crystal & symmetry & case & theory & remark & result \\
\hline
Ru2Co3Ag3 & Pmm2 & - & SevenNet-l3i5 (machine-learned potential) & - & bulk modulus 126 GPa \\
BaAl4O7 & C2/c & - & PBEsol & - & computed band gap 3.67 eV \\
SrZn2O3 & Immm & - & WC & - & hole mass (harmonic mean over directions) 1.015 m_e \\
Al7As6P & R3m & -1% equibiaxial strain in (0001) & r2SCAN & - & volume 22.2 Å³/atom \\
FeOSe & P21/c & at 20 gigapascals & PBEsol & - & volume 10.7 Å³/atom \\
S10Sn3Ta2 & P-3m1 & - & r2SCAN+D3(BJ) & - & density of states within about 0.4 eV of the Fermi level 0.242 states/eV per atom \\
C10H10Cl2CdN6O2 & P-1 & - & r2SCAN+D3(BJ) & - & lowest optical phonon at the zone centre (negative if imaginary) 25.77 cm⁻¹ \\
BaP2O4H4 & Ccce & +1% uniaxial strain along [001], other dimensions held & MS-B86bl & - & hole mass (harmonic mean over directions) 1.560 m_e \\
Sn2InN & R3m & - & MS2 & doubtful: it includes the strain energy of another functional's geometry & formation energy 0.22 eV/atom \\
Ba3Hf2Se7 & I4/mmm & - & HSE06 & - & volume 29.7 Å³/atom \\
Al2N2Ti3V & P-6m2 & - & MACE-MPA-0 (machine-learned potential) & - & bulk modulus 172 GPa \\
LiScTe2 & P-3m1 & - & r2SCAN & - & lattice constant a 4.149 Å; lattice constant c 6.985 Å; density 4.898 g/cm³; mean distance to the nearest neighbour 2.951 Å \\